DFT results

With DFT (PBEsol), we obtain for FeNiTe₂ (P-3m1) (-1.5% biaxial strain in the (10-10) plane) a volume per atom of 16.8 Å3/atom. With DFT (PBEsol), we obtain for CdZn₃SeTe₃ (P3m1) a G_VRH of 20.39 GPa, a Young's modulus E in the Hill approximation of 53.72 GPa, an elastic stiffness c11 of 76.00 GPa, an elastic stiffness c12 of 36.66 GPa and an elastic stiffness c13 of 30.17 GPa. Calculations on Nb₂TiWO₈ (Cm) (-1.5% uniaxial strain along [001]) with r2SCAN meta-GGA yield an electronic density of states near the Fermi level (within about 0.4 eV) of 0.297 states/eV per atom, a strain energy Es of 1.726 meV per atom and an axial stress under uniaxial loading (tensile positive) of -3.025 GPa. Calculations on YScAl₂N₄ (Pmm2) (-1.5% uniaxial strain along [100]) with r2SCAN+rVV10 yield an electron effective mass m* of 0.36 m₀. With MACE-MPA-0 (machine-learned potential), we obtain for GaAlAsBi (I2₁2₁2₁) (-2% biaxial strain in the (001) plane) a volume per atom of 27.6 Å3/atom. With rev-vdW-DF2, we obtain for W4SSe6Te (Cm) (-2.25% biaxial strain in the (100) plane) a computed lowest direct band-gap energy E_dir of 1.108 eV. Calculations on wurtzite zinc monoselenide (P6₃mc) (-2% biaxial strain in the (0001) plane) with DFT (PBE) yield a strain energy Es of 7.763 meV per atom and an average in-plane stress (tensile positive) of -2.557 GPa. Calculations on Cs₂AgAuI₃Cl₃ (Amm2) (Amm2 order with 67% unlike pairs) with DFT (PBE) (remark: doubtful) yield an electron effective mass m* of 0.53 m₀.